Calculated properties

crystal & symmetry & method & result \\
\hline
CsHI & Immm & r2SCAN+rVV10 shifted to the HSE06 gap & n$_{a}$(589 nm) 1.69; refractive index for 589 nm light polarised parallel to the b-axis 1.71; c-axis refractive index at 589 nm 1.68 \\
PtAsP & P2$_{1}$/c & r²SCAN & real relative permittivity (n² − k²) at 633 nm 24; imaginary part of the dielectric function at 633 nm 20 \\
V6O7F5 & P1 & r2SCAN+U & formation energy from the elements -2.75 eV per atom \\
SrCu$_{2}$Au$_{10}$ & Fmmm & r²SCAN & R(450 nm) 49 %; R(550 nm) 59 %; R(633 nm) 69 %; R(650 nm) 71 % \\
BaCa2Si2 & P21/m & r²SCAN & n(Ba 5p) per atom summed over filled states 6.0; band center ε_5p − E$_{F}$ of occupied Ba states -13.82 eV; n(Si 3p) per atom summed over filled states 4.0; band center ε_3p − E$_{F}$ of occupied Si states -1.33 eV \\
Au6Zn8Sn & R-3 & r²SCAN & imaginary part of the interband dielectric function at 0.5 eV 141; imaginary part of the interband dielectric function at 0.75 eV 55; imaginary part of the interband dielectric function at 1 eV 36; imaginary part of the interband dielectric function at 1.25 eV 31; imaginary part of the interband dielectric function at 1.5 eV 34; imaginary part of the interband dielectric function at 2 eV 20 \\
Y$_{6}$AlTe$_{3}$Se$_{2}$ & C2/m & r2SCAN+rVV10 & density of states at the Fermi level with spin-orbit coupling 0.45 per eV per atom \\
CuIrTeO$_{6}$ & C2/c & r2SCAN+U & unscreened plasma frequency 1.33 eV; v$_{F}$,rms 1.53 ×10⁵ m/s; resistivity–mean free path product (ρλ) 47.0 ×10⁻¹⁶ Ω m²; ω$_{p}$,min 0.78 eV; largest intraband plasma frequency 1.56 eV; ρλ product along the best axis 33.4 ×10⁻¹⁶ Ω m² \\
Rb$_{2}$TaNbO$_{6}$ & Fm$\bar{3}$m & r²SCAN & cohesive energy E$_{c}$ including the spin-orbit interaction 5.99 eV per atom \\
KI & Fm$\bar{3}$m & r2SCAN + spin-orbit coupling & valence-band Δ$_{SO}$ 1.01 eV; spin splitting ΔE$_{VB}$ 0.00 meV; spin-splitting parameter α of the valence band 0.00 eV Å; conduction band spin-splitting energy 0.00 meV; CB spin-splitting coefficient α 0.00 eV Å \\
Cs5H4Br & C2/m & r2SCAN+rVV10 & Cs–H nearest-neighbor distance 3.11 Å; Cs–Br nearest-neighbor distance 3.47 Å \\
RbKSnCl$_{4}$ & I4mm & r2SCAN+rVV10 & calculated VBM–CBM gap 1.63 eV \\
C$_{18}$H$_{28}$Br$_{2}$ & P$\bar{1}$ & r2SCAN+rVV10 & V$_{zz}$ at the Br nucleus 72.8 ×10²¹ V/m²; Br-site field-gradient asymmetry parameter 0.11; magnitude of the Br quadrupole coupling constant 543 MHz; highest NQR transition frequency for Br 272 MHz \\
Ca$_{8}$AuGa$_{2}$ & C2/m & r²SCAN & unscreened plasma frequency 1.69 eV; v$_{F}$,rms 2.40 ×10⁵ m/s; resistivity–mean free path product (ρλ) 46.6 ×10⁻¹⁶ Ω m²; ω$_{p}$,min 1.36 eV; largest intraband plasma frequency 1.97 eV; ρλ product along the best axis 37.5 ×10⁻¹⁶ Ω m² \\
Np2OF8 & Immm & r2SCAN+rVV10 & conduction-band effective mass along a 47 m_e \\
ordered Mg$_{1.5}$Zn$_{3.5}$Al & R$\bar{3}$m & r²SCAN & wavelength of the dip in R(λ) 560 nm; reflectance at the dip 77 % \\